Computed values

At the r²SCAN ΔSCF level, an O atom (neighbours Zn at 1.89 Å (which has 4 O), Zn at 1.91 Å (3 O), In at 2.07 Å (5 O); 2.46 Å from the defect) at an O vacancy (charge 0; the missing O was bonded to 1 In, 1 Ga and 1 Zn; nearest metals In at 1.4 Å, Ga at 1.6 Å, Zn at 2.3 Å, Zn at 2.8 Å and Zn at 3.0 Å) in a-InGaZnO4 (remark: not checked against measurements; a learned potential made the glass) shows a core-level O 1s binding-energy shift (relative to its element's mean in the defect-free film) of -0.16 eV.